ReOF2 [Cc]
functional: HSE
calculated Eg: 2.2 eV